compound  space group  method  result  measured
rhombohedral NiPtF₆  R3̄  HSE06 hybrid DFT  magnetization M 0.25 μB/atom  saturation moment per atom 0.136 μB (LiSbF6 type, 4.2 K, magnetization vs 1/H)
Y2Co4AlGa3  Amm2  HSE06 hybrid DFT  softest optical mode frequency at q = 0 (negative if unstable) 87.38 cm⁻¹  -